DFT results

According to DFT-PBEsol, Ba2PbSnO6 (barium lead tin oxide) (space group No. 123) (-0.5% uniaxial strain along [110]) has a volume of 14.8 Å³ per atom.
At the r²SCAN+rVV10 level, an isolated sheet of CdBr2 (cadmium(II) bromide) shows an ionization energy of 7.59 eV.